When an α-In<sub>2</sub>Se<sub>3</sub>-type monolayer of AlGaSe<sub>2</sub>Te with Se-Al-Te-Ga-Se stacking from the bottom (the polar form is the one with its fourfold metal below, lowest form kept from a search in a 1×2 cell, on the polar form's lattice, space group Cm) is calculated with r²SCAN+rVV10 (remark: not checked against measurements; rough, as the gap is nearly or fully closed; the polar form is unstable; only roughly relaxed, and may have returned to the polar or another known form), the magnitude of the electrostatic potential step across it is 0.59 V and the thickness between its outer atomic planes is 6.57 Å.